Computed values

| Formula | Space group | Case | Functional | Remark | Result |
|---|---|---|---|---|---|
| RbLiMoO4 | P31c | -0.5% (0001) biaxial strain | MACE-MPA-0+D3(BJ) (machine-learned potential) | - | strain energy 0.161 meV atom⁻¹; ⟨σ_∥⟩ (tension positive) -0.284 GPa |
| Fe2Ir5Ni2Si | P4/mmm | - | PET-OMat-S (machine-learned potential) | - | arithmetic mean of the Voigt and Reuss shear moduli 109.2 GPa; VRH Young's modulus 279.4 GPa; elastic modulus C11 366.9 GPa; elastic modulus C12 82.89 GPa; elastic modulus C13 176.0 GPa; elastic modulus C33 303.5 GPa |
| Mg3HfTi2Ag6 | Cmmm | uniaxial [100] strain of +2% | MACE-MPA-0 (machine-learned potential) | doubtful: it relaxed to a cell whose proportions differ from the given one's by over 8% | V/N 18.5 Å³ per atom |
| 4Hb-TaS2 | P63/mmc | +3% axial strain along [1-100] at fixed cross-section | LDA | - | density of electronic states g(E) within roughly 0.4 eV on either side of the Fermi level 0.550 states/eV per atom |
| PbZn4S5 | I4/mmm | - | PBEsol | - | density of electronic states g(E) within roughly 0.2 eV on either side of the Fermi level 0.129 states/eV per atom |
| KBaHgSb | P-43m | - | r2SCAN | - | average electron effective mass 0.38 m0 |
| Pb3SnSeTe2S | Pmm2 | - | evGW0@r²SCAN | doubtful: the k-points may have missed a band edge, or a crossing of bands | calculated direct gap E_g,dir 0.488 eV |
| CoNiAl3 | Imm2 | - | revTPSS | - | density of electronic states g(E) within roughly 0.2 eV on either side of the Fermi level 0.608 states/eV per atom |
| MgSnO2 | Imma | - | r²SCAN+D3(BJ) | - | volumetric mass density 4.463 g/cm^3; average nearest-neighbour interatomic distance 2.040 Å; a 5.461 Å; cell length b 5.524 Å; c 8.634 Å; average distance from the Mg site to its 4 nearest neighbors 1.989 Å |
| Rb5LiSbAs | R3m | - | HSE06 | - | formation energy from the elements -0.41 eV atom⁻¹ |
| Mg3Ni2In2 | R-3m | - | MACE-MPA-0 (machine-learned potential) | - | arithmetic mean of the Voigt and Reuss shear moduli 27.38 GPa; VRH Young's modulus 71.12 GPa; elastic modulus C11 119.0 GPa; elastic modulus C12 71.55 GPa; elastic modulus C13 21.49 GPa; elastic modulus C33 86.93 GPa |
| VNb9 | P4/mmm | - | MACE-MPA-0 (machine-learned potential) | - | V/N 17.8 Å³ per atom |
| Hf5C4O | R-3m | constrained to the Ti5C4O lattice | r²SCAN+D3(BJ) | - | density of electronic states g(E) within roughly 0.2 eV on either side of the Fermi level 0.223 states/eV per atom |
| CrFeH | Pmma | -0.75% (100) biaxial strain | r2SCAN | - | a 4.112 Å; cell length b 2.561 Å; c 4.332 Å; volumetric mass density 7.923 g/cm^3; average nearest-neighbour interatomic distance 1.799 Å; shortest Cr–neighbor distance in the first coordination shell 1.850 Å |
| La3Fe2O3P2 | I4/mmm | +4.5% shear strain between [100] and [001] | PBEsol+DMFT | - | largest persistent d-electron local moment in the paramagnet 0.242 μB; maximum short-time (τ = 0) d-shell moment 1.570 μB; quasiparticle mass renormalization 1.261 |
| In5NP2As2 | R3m | - | LDA | - | calculated band-gap energy 0.00 eV |